First-principles data

La₆Pd₂In (space group Immm, No. 71)
functional: r2SCAN meta-GGA
average volume per atom: 31.6 Å3/atom